At the r²SCAN level, G-phase Ni$_{16}$Mg$_6$Ge$_7$ shows a heat of formation of -0.36 eV atom⁻¹.